Calculated properties

LDA gives the (001) surface of IrAsTe (space group P21/c) (15.5 Å film) a computed smallest direct gap of 0.367 eV.
HSE06 gives the (11-20) face of rubidium sodium mercury bromide RbNaHg2Br6 (space group R-3, No. 148) (14.2-Å-thick slab) (remark: doubtful: the cells may differ in a second way, such as a distortion that only some of them made, so their differences needn't come from the stated change) a computed smallest direct gap of 3.578 eV.
HSEsol+SOC gives a 2D slab of bismuth selenide BiSe2 (space group C2/m, No. 12) (3-layer-thick film) a computed smallest direct gap of 1.058 eV.
PBEsol predicts that the (100) face of Br4ITl5 (space group C2/m, No. 12) (13.5-Å-thick slab) has a computed smallest direct gap of 2.186 eV.
PBEsol predicts that the (110) face of francium potassium aluminum chloride Fr2KAlCl6 (space group Fm-3m, No. 225) (7.5-Å-thick slab) has a computed smallest direct gap of 4.091 eV.
HSE06 predicts that Br2Cl4Cs2Zr (space group C2/m, No. 12) has a computed smallest direct gap of 4.552 eV.
HSE06+D3(BJ) gives a 2D slab of hafnium titanium tin sulfide Hf2Ti2SnS10 (space group C2/m, No. 12) (1-layer slab) a computed smallest direct gap of 1.686 eV and a hole effective mass m_h* harmonically averaged over directions of 0.317 m_0.
HSE12 gives a 2D slab of PtSSe (space group C2/m, No. 12) (3-layer-thick film) a computed smallest direct gap of 1.807 eV.
PBEsol gives the (0001) face of gallium phosphide GaP (space group R-3m, No. 166) (6.4-Å-thick slab) a computed smallest direct gap of 2.101 eV. As measured, bulk GaP (F-43m) has a smallest direct gap of 2.74 eV (gap at the Γ point).
HSEsol+SOC predicts that the (010) face of lead tin selenide PbSn5Se6 (space group C2/m, No. 12) (12.7-Å-thick slab) has a computed smallest direct gap of 0.919 eV.
HSE06 predicts that a (110)-oriented slab of cadmium oxide CdO (approximately 11 Å thick) has a computed smallest direct gap of 2.137 eV.
HSE06 gives the (10-10) face of Cd3SSe2 (space group P63mc, No. 186) (11.0-Å-thick slab) a computed smallest direct gap of 2.044 eV.
HSE06 gives the (100) surface of KAuO2 (space group Cmcm) (6.5 Å film) a computed smallest direct gap of 2.912 eV.
HSE06 predicts that PdZnF6 (space group R-3) has a computed smallest direct gap of 3.930 eV.
AM05 gives rhombohedral BaBiO3 (space group R-3) a computed smallest direct gap of 1.024 eV.
HSE03 gives the potassium gold chloride KAuCl4 (space group P21/c, No. 14) a computed smallest direct gap of 2.429 eV.
HSE06 predicts that the (001) surface of ScSe2 (space group C2/m) (15.7 Å film) has a computed smallest direct gap of 1.973 eV.
HSE06 gives the (110) face of sodium aluminum selenide NaAlSe2 (space group I-42d, No. 122) (11.7-Å-thick slab) a computed smallest direct gap of 3.725 eV.
r2SCAN+rVV10 gives a sheet of GeSSe (space group Pmm2) (1 layer) a computed smallest direct gap of 0.928 eV.
HSE06 predicts that B2C2Mg (space group Pnnm, No. 58) has a computed smallest direct gap of 2.604 eV.
HSE06 gives the (110) face of rhodium niobium oxide RhNbO4 (space group I41md, No. 109) (11.9-Å-thick slab) a computed smallest direct gap of 2.363 eV.
HSE06 gives CdCl2OPb (space group P21/c, No. 14) a computed smallest direct gap of 4.452 eV.
HISS gives the (100) face of cadmium zinc oxide CdZn2O3 (space group I-4m2, No. 119) (8.3-Å-thick slab) a computed smallest direct gap of 2.795 eV.
GAM predicts that the (110) face of AsBr6Fr2Na (space group Fm-3m, No. 225) (11.7-Å-thick slab) has a computed smallest direct gap of 2.323 eV.
HSEsol predicts that the (11-20) surface of Li4ZnN2 (space group R-3m) (3.6 Å film) has a computed smallest direct gap of 1.998 eV.
MGGAC predicts that the (100) face of Cl2Cs2F4Pt (space group I4/mmm, No. 139) (10.4-Å-thick slab) has a computed smallest direct gap of 2.952 eV.
HSE06 predicts that the (110) face of barium calcium germanide BaCa3Ge2 (space group Pmc21, No. 26) (4.3-Å-thick slab) (remark: doubtful: the gap is so narrow that the bands may be crossed or inverted) has a computed smallest direct gap of 0.187 eV.
HSEsol gives the (110) face of intermetallic MgSnBi2 (space group I-42d, No. 122) (7.1-Å-thick slab) a computed smallest direct gap of 0.656 eV.
HSE06 gives the (010) surface of In2AlNP2 (space group Imm2) (5.9 Å film) a computed smallest direct gap of 0.447 eV.
HSE06+D3(BJ) gives a sheet of AlPSe3 (space group R3) (4 layers) (remark: doubtful: the gap is so narrow that the bands may be crossed or inverted) a computed smallest direct gap of 0.558 eV.
r2SCAN+rVV10 gives Pb6S5Te (space group P2/m, No. 10) a computed smallest direct gap of 0.445 eV.
HSE06 gives the (001) face of niobium gallium fluoride NbGaF6 (space group Fm-3m, No. 225) (9.0-Å-thick slab) a computed smallest direct gap of 4.347 eV.